Task: estimate the HSE06 result for H interstitial near the SiO$_{2}$–Si(110) interface (7.7 Å into the Si from interface 1, bonded to 2 Si at charge +1, bonded to 1 Si at charge -1) (remark: one site in one model; a metastable level; this method missed its lab check).
Answer: unrelaxed charge transition level (+1 → 0, initial-state geometry) with respect to the valence band top of Si 1.05 eV, Franck-Condon relaxation energy in charge state 0 after the vertical transition from +1 0.08 eV, unrelaxed charge transition level (0 → +1, initial-state geometry) with respect to the valence band top of Si 0.88 eV, Franck-Condon relaxation energy in charge state +1 after the vertical transition from 0 0.08 eV and mass-weighted distortion ΔQ (+1/0) 1.3 amu^½ Å